DFT results

Formula; Theory; Remark; log10 rate constant (cm3 molecule-1 s-1, 100 °C, high-P limit); log10 rate constant (cm3 molecule-1 s-1, 200 °C, high-P limit); log10 rate constant (cm3 molecule-1 s-1, 300 °C, high-P limit); log10 rate constant (cm3 molecule-1 s-1, 400 °C, high-P limit)
gas-phase proton-transfer reaction W(CH₃)₅F + HF → W(CH₃)₄F₂ + CH₄; transition-state theory with Eckart tunneling on PBE0-D3(BJ)//ωB97X-D3(BJ); the same calculation in ωB97M-V missed its lab check on rates; -17.2; -16.6; -16.1; -15.8
gas-phase ligand exchange Ti(N(CH3)2)2Cl2 + Al(CH3)3 → Ti(N(CH3)2)(CH3)Cl2 + Al(N(CH3)2)(CH3)2; transition-state theory with Eckart tunneling on r2SCAN-D4//ωB97X-D3(BJ); "not checked against measurements; overstated, as the saddle lies below the reactants"; -18.1; -17.6; -17.2; -16.9